Compound & Method & Remark & Result \\
\hline
Fe$_{0.85}$P$_{0.15}$ amorphous alloy & r²SCAN & a learned potential made the glass & density 7.233 g/cm³; mean coordination 12.4; mean bond length 2.570 Å; formation energy -0.0556 eV/atom \\
a-Si$_{0.5}$La$_{0.4}$Zr$_{0.1}$O$_{1.8}$ & r²SCAN+rVV10 & a learned potential made the glass & density 4.508 g/cm³; Young's modulus 80.1 GPa; mean coordination of the cations 5.50; mean bond length 2.148 Å; formation energy -3.40 eV/atom \\
a-As$_{0.54}$Te$_{0.46}$ & a learned potential & - & density 5.284 g/cm³; number density 32.09 atoms/nm³; mean coordination 2.663 \\
amorphous Ge20Sb5S46Te29 & r²SCAN+rVV10 & a learned potential made the glass & density 3.938 g/cm³; Young's modulus 17.2 GPa; mean coordination 2.49; mean bond length 2.412 Å; formation energy -0.146 eV/atom \\
Fe$_{0.8}$Co$_{0.05}$B$_{0.1}$C$_{0.05}$ amorphous alloy & r²SCAN & a learned potential made the glass & density 7.496 g/cm³; mean coordination 12.2; mean bond length 2.501 Å; formation energy 0.0988 eV/atom \\
a-Nb$_{0.5}$Zr$_{0.5}$O$_{2.25}$ & r²SCAN+rVV10 & a learned potential made the glass & density 4.972 g/cm³; Young's modulus 102 GPa; mean coordination of the cations 6.20; mean bond length 2.066 Å; formation energy -3.22 eV/atom \\
amorphous Ga52Si28Ge20 oxide & r²SCAN+rVV10 & a learned potential made the glass & density 4.024 g/cm³; Young's modulus 80.1 GPa; mean coordination of the cations 4.35; mean bond length 1.802 Å; formation energy -2.19 eV/atom \\
amorphous Si95B5 oxynitride with 35% N & r²SCAN+rVV10 & a learned potential made the glass & density 2.546 g/cm³; Young's modulus 123 GPa; mean coordination of the cations 3.93; mean bond length 1.664 Å; formation energy -2.15 eV/atom \\
a-Zn$_{0.54}$Sn$_{0.46}$O$_{1.46}$ & r²SCAN+rVV10 & a learned potential made the glass & density 6.243 g/cm³; Young's modulus 115 GPa; mean coordination of the cations 5.16; mean bond length 2.045 Å; formation energy -1.67 eV/atom \\
a-Si$_{0.37}$As$_{0.06}$Se$_{0.57}$ & r²SCAN+rVV10 & a learned potential made the glass & density 3.306 g/cm³; Young's modulus 18.7 GPa; mean coordination 2.80; mean bond length 2.312 Å; formation energy -0.306 eV/atom \\
a-Ge$_{0.15}$Si$_{0.2}$Te$_{0.65}$ & a learned potential & - & density 4.643 g/cm³; number density 28.11 atoms/nm³; mean coordination 2.726 \\
a-Si$_{0.8}$Zr$_{0.09}$B$_{0.06}$Ca$_{0.05}$O$_{1.92}$ & r²SCAN+rVV10 & a learned potential made the glass & density 2.470 g/cm³; Young's modulus 59.2 GPa; mean coordination of the cations 4.14; mean bond length 1.717 Å; formation energy -3.01 eV/atom \\